an In vacancy near the interface of Al2O3 on In0.5Ga0.5As(110), 2.6 Å into the In0.5Ga0.5As from interface 2, the lower (110) face of In0.5Ga0.5As against Al2O3, at a site bonded to 4 As by HSE (remark: one site in one model; one charge is only metastable; the defect moves or rebonds away from this site; includes a wider rearrangement of the stack; this method missed its lab check; includes rebonding) => position of the vertical +1 → 0 level above the top of the valence band of In0.5Ga0.5As 1.34 eV, relaxation energy after the vertical transition from charge +1 to 0 0.45 eV, position of the vertical 0 → +1 level above the top of the valence band of In0.5Ga0.5As -0.02 eV, relaxation energy after the vertical transition from charge 0 to +1 0.91 eV, ΔQ = (Σ m_i ΔR_i²)^½ between charge states +1 and 0 9.0 amu^½ Å